PBEsol ΔSCF on r2SCAN+rVV10 geometries run on bare TiN(100), N atom (bonded to N and C, and to Ti of the surface) of intact adsorbed benzotriazole, coverage 0.86 per nm² (remark: not checked against measurements) finished: core-level N 1s binding-energy shift (relative to N bonded to N and C in gaseous benzotriazole, after adding the adsorbate-free surface's work function) = -2.91 eV
DFT-r2SCAN run on amorphous phase of InGaZnO4 (270 K/ps quench), O atom (bonded to 1 In, 1 Ga and 2 Zn; 3.30 Å from the defect) at interstitial H (charge -1; as H on metal; nearest metals Ga at 1.7 Å, Zn at 1.8 Å, Zn at 2.6 Å, In at 3.0 Å and Ga at 3.1 Å) (remark: such values missed their lab check; a learned potential made the glass; usually not the lowest form at this charge) finished: C_Q(¹⁷O) = -1.97 MHz, asymmetry parameter of the nuclear quadrupole interaction = 0.66
optB88-vdW//rev-vdW-DF2 run on SiClCH2CHCH2* dissociation to CH2CHCH2* + SiCl* on CoSi2(111)-Si (remark: the same calculation in rev-vdW-DF2 missed its lab check) finished: reaction barrier measured from the adsorbed reactant = 1.08 eV
PBEsol on HSE06 geometries run on monoclinic HfO2(001) on amorphous SiO2, interstitial Hf (charge 0; 1.1 Å into the amorphous SiO2 from the interface; nearest its centre are Hf at 0.0 Å, O at 2.0 Å and O at 2.0 Å) in a stack (remark: atoms' shifts narrowly missed their lab check; one small model of the interface; includes a wider rearrangement of the stack; atoms move off their sites) finished: defect-induced initial-state Si 2p CLS of a single atom at 3.4 Å from the centre of the defect = -1.22 eV, defect-induced Hf 4f core-level binding energy shift (initial-state approximation, single atom at 3.4 Å from the defect centre, lower-valued of 2 groups there) = -0.16 eV, defect-induced Hf 4f core-level binding energy shift (initial-state approximation, mean of 2 atoms at 3.4 Å from the defect centre, higher-valued of 2 groups there) = -0.07 eV, defect-induced initial-state Si 2p CLS of a single atom at 3.5 Å from the centre of the defect = -0.20 eV, defect-induced initial-state O 1s CLS of a single atom at 3.5 Å from the centre of the defect = -0.30 eV, defect-induced initial-state Si 2p CLS of a single atom at 3.6 Å from the centre of the defect = -0.71 eV
rev-vdW-DF2//r2SCAN+rVV10 run on a-SiO2 slab with 4.1 surface OH per nm², reaction O-H* + Hf(OtBu)4 → O-Hf(OtBu)3* + tBuOH (Hf(OtBu)4 = tetrakis(tert-butoxo)hafnium) at a full inhibitor layer of butylphosphonic acid (bound by BuPO3H2 + OH* → PC4H10O3* + H2O; 3.4 per nm²), 1.45 nm² cell (remark: not checked against measurements; crowded by its periodic images; from a constrained structure, not a true saddle; one patch of a glass that a learned potential made; other bonds change too; the slab has a lower form) finished: surface reaction barrier starting from the adsorbed state = 7.49 eV
r2SCAN+rVV10 run on NiAl(110), terrace coverage 1.1 F/nm², etch step *Ni + *F → NiF(g) (the Ni is an adatom, and takes F from the terrace), 0.92 nm² cell (remark: not checked against measurements; another form of the site takes a further ligand with no barrier) finished: ΔE_rxn before desorption of the products = -0.06 eV, E_rxn to the adsorbed product (lowest-energy configuration found) = -0.23 eV
HSE06-D3(BJ)//r2SCAN+rVV10 run on biaxially strained H-covered Si(001)-(2×1), ε = −1.5%, reaction H(g) + H* → H2(g) (abstraction by a radical) at a surface Si atom, 2.29 nm² cell (remark: not checked against measurements) finished: reaction energy with both reactants and products at infinite separation = -1.07 eV, energy of the adsorbed products relative to the separated reactants, before desorption = -1.12 eV, energy needed to release the adsorbed product into the gas phase = 0.05 eV
DFT-HSE06 run on cubic magnesium oxide (MgO) in Fm-3m, No. 225, oxygen–magnesium divacancy (V_O–V_Mg), charge -1, spin 1/2, about C4v symmetry, nucleus: O with 6 Mg at 2.09 to 2.12 Å, 3.59 Å from the atom with the most spin, mean of 4 alike finished: ¹⁷O Fermi contact term = -1.11 MHz, electron–nuclear dipolar coupling constant T for ¹⁷O (A∥ = A_iso + 2T) = -0.12 MHz, ¹⁷O NQCC = 0.03 MHz, Voronoi spin population of the atom = 0.000 electrons
harmonic transition-state theory on r2SCAN+rVV10//rev-vdW-DF2 run on the reaction CH3CHCH2* → CH3CCH2* + H* on Cu(111) (remark: the same calculation in rev-vdW-DF2 missed its lab check on barriers) finished: log10(k_1/s⁻¹), forward step, T = 200 °C = -0.4, log10(k_1/s⁻¹), forward step, T = 300 °C = 1.9, log10(k_1/s⁻¹), forward step, T = 400 °C = 3.6, lg(k_rev/s⁻¹) at 300 °C, site-normalised, unit coverages = 6.7, log10 γ at 300 °C, γ = reaction probability per gas-surface collision = -8.9
DFT-HSE06 run on hexagonal lanthanum oxide, oxygen–lanthanum divacancy (V_O–V_La), charge -2, spin 1/2, on the O site with 4 La at a mean 2.39 Å, about Cs symmetry, nucleus: O with 6 La at 2.61 to 2.81 Å, 6.52 Å from the atom with the most spin, mean of 2 alike finished: ¹⁷O principal hyperfine coupling constant (smallest in magnitude) = -6.60 MHz, ¹⁷O principal hyperfine coupling constant (middle by magnitude) = -6.68 MHz, oxygen-17 hyperfine interaction tensor eigenvalue farthest from zero = -9.99 MHz, A_iso^core(¹⁷O) = 0.75 MHz
r2SCAN on r2SCAN+rVV10 geometries run on Mo(110) surface with a 1/2 ML (2×1) oxygen overlayer in threefold sites, adsorbed product of the step H2 → H* + H* (H2 dissociates at a bond to H), coverage 0.89 per nm² (remark: the product may have lower forms) finished: WF after adsorption = 5.20 eV
B3LYP-D4/C-PCM with no outer waters run on aqueous [Hf(O2)(OH)4(H2O)]²⁻, distorted pentagonal bipyramidal, singlet, ligand bound by 2 O; ligand, in any protonation state: peroxide finished: d(Hf–O_ligand) = 2.089 angstrom, shortest Hf–O(hydroxide) distance = 2.121 angstrom, longest Hf–OH bond length = 2.140 angstrom, bond length R(Hf–OH₂) = 2.450 angstrom